{"compound": "MgZn6Ga2", "space_group": "Immm", "system": "(010) surface, 7.4 Å film", "method": "r2SCAN+D3(BJ)", "electronic DOS in a window of about ±0.2 eV centered on the Fermi energy [states/eV per atom]": 0.368}
{"compound": "(11-20) VZr2C surface", "space_group": "P6_3/mmc, no. 194", "system": "8.0 Å thick film", "method": "DFT (PBEsol)", "remark": "doubtful: the cells may differ in a second way, such as a distortion that only some of them made, so their differences needn't come from the stated change", "magnetic moment per atom [Bohr magnetons per atom]": 0.00}
{"compound": "luzonite Cu3AsS4", "system": "mercury on the copper site (site 1 of 2), 1 out of 15", "method": "r2SCAN meta-GGA", "electronic DOS in a window of about ±0.4 eV centered on the Fermi energy [states/eV per atom]": 0.216}
{"compound": "Nb2Ge", "space_group": "I4/mcm, no. 140", "system": "neutral germanium monovacancy, 24-atom simulation cell", "method": "MS-B86bl", "electronic DOS in a window of about ±0.4 eV centered on the Fermi energy [states/eV per atom]": 0.764}
{"compound": "(10-10) CoRh surface", "space_group": "P-3m1, no. 164", "system": "4.5 Å thick film", "method": "DFT (PBEsol)", "magnetic moment per atom [Bohr magnetons per atom]": 0.96}
{"compound": "GaCu4Y", "space_group": "Cmmm, no. 65", "system": "indium on the gallium site, 1 out of 6", "method": "DFT (PBEsol)", "substitution energy [eV]": 0.72}
{"compound": "AlRuNbMg", "space_group": "F-43m, no. 216", "system": "neutral ruthenium antisite on the aluminum site, 32-atom simulation cell, with respect to the elemental phases", "method": "MACE-MPA-0 (machine-learned potential)", "formation energy [eV]": 2.07}
{"compound": "(110) PbSrSe2 surface", "space_group": "P4/mmm, no. 123", "system": "18.4 Å thick film", "method": "PET-MAD-S 1.6 (machine-learned potential)", "specific surface energy [J m-2]": 0.32}